Calculated properties

formula & symmetry & method & room-temperature resistivity [μΩ-cm] \\
\hline
Er5Si3 & P6_3/mcm, #193 & DFT (r2SCAN) & 110.0 \\